Calculated properties

HSE06 predicts that Nd2Se2S (space group Pnma) (remark: 4f levels left out) has a calculated band gap Eg of 1.16 eV. HSE06 predicts that monoclinic LaAu3O6 (space group P2_1/m, no. 11) has a calculated band gap Eg of 3.12 eV. r²SCAN predicts that cubic MnIrTe (space group F-43m, no. 216) has a largest atom-resolved magnetic moment of 3.97 μB, a volume magnetization μ0M of 0.81 T, an absolute DOS spin polarization at EF of 81 % and an energy gain of the FM state over the most stable alternative spin configuration of 19.3 meV per magnetic atom. revTPSS predicts that orthorhombic ScMoN2 (space group Pnma, no. 62) has a mean atomic volume of 10.6 Å^3/atom. r²SCAN predicts that the (210) facet of cubic Ag2W2O7 (silver ditungstate) (space group Fd-3m, no. 227) has a surface formation energy of 0.95 J/m². r2SCAN+rVV10 gives triclinic LaGdBi14Te16Se16 (space group P1, no. 1) (remark: the magnetic order is undecided) a largest atom-resolved magnetic moment of 7.01 μB, a volume magnetization μ0M of 0.05 T and an energy gain of the FM state over the most stable alternative spin configuration of 0.0 meV per magnetic atom. r²SCAN gives orthorhombic CoBeB (space group Pnma, no. 62) an E_form of -0.24 eV atom⁻¹. PBEsol predicts that tetragonal Sc4ZrN5 (space group I4/mmm, no. 139) has a D_calc of 5.03 g/cm^3, a formation energy with respect to competing phases of 9 meV/atom and a N(EF) of 0.13 per eV per atom. HSE06 predicts that orthorhombic Rb3VO4 (rubidium orthovanadate) (space group Pnma, no. 62) has a calculated band gap Eg of 5.51 eV. r²SCAN predicts that rhombohedral Zr4C3N (space group R-3m, no. 166) has a D_calc of 6.70 g/cm^3, a formation energy with respect to competing phases of 7 meV/atom, an E_coh of 7.58 eV atom⁻¹ and a N(EF) of 0.14 per eV per atom. PBEsol predicts that monoclinic Ag2Cd2AlV3O12 (space group Cc, no. 9) has a magnetic moment per atom of 0.00 μ_B/atom. r²SCAN gives monoclinic InMo3O6 (space group Cm, no. 8) an E_form of -1.74 eV atom⁻¹.